Calculated properties

Compound; Space group; System; Method; Result
CaZn₃Ga; #107; Ga-site Pb (Pb_Ga), 1 of 5 replaced; PBEsol; DOS near EF (about ±0.4 eV) 0.389 states/eV per atom
Zr₂AgAuZn₄; #38; -; HSEsol; DOS near EF (about ±0.4 eV) 0.389 states/eV per atom
Y₂Pd₆B; #123; -; GAM; DOS near EF (about ±0.4 eV) 0.386 states/eV per atom
Sc₈Hf₂Zr; #2; Sc-site Ta (Ta_Sc) (next to 2 Hf, 9 Sc and 1 Zr), 1 of 24 replaced; SOGGA11; DOS near EF (about ±0.4 eV) 1.543 states/eV per atom
Ti₄Co₇Ge₆; #229; -; r²SCAN+SOC; DOS near EF (about ±0.4 eV) 0.736 states/eV per atom
LaYGeSe; R3m; -; optB88-vdW; DOS near EF (about ±0.4 eV) 0.332 states/eV per atom
MnCo₃Al₄; #123; -; PBEsol; "DOS near EF (about ±0.4 eV) 0.521 states/eV per atom; spin polarisation in the vicinity of the Fermi level -16.56 %; highest spin moment of any atom 1.958 μB"
Hf₂TaNbO₈; #35; -; LDA; DOS near EF (about ±0.4 eV) 0.549 states/eV per atom
B1 TiC; -; Ti-site Mg (Mg_Ti), 1 of 27 replaced; SG4; DOS near EF (about ±0.4 eV) 0.201 states/eV per atom
Ni2SnSb; Pmmn; Cd substituting for Sb, 1 in 8; r2SCAN; DOS near EF (about ±0.4 eV) 0.468 states/eV per atom
Nb₂Ni₂GeSi; #99; Nb-site Ti (Ti_Nb) (next to 4 Ge, 4 Nb, 4 Ni and 1 Si), 1 of 8 replaced; BEEF-vdW; DOS near EF (about ±0.4 eV) 0.739 states/eV per atom
Nb₄IrPd₃Si₄; #6; Nb-site Ta (Ta_Nb) (site 3 of 4), 1 of 8 replaced; HSE06; DOS near EF (about ±0.4 eV) 0.371 states/eV per atom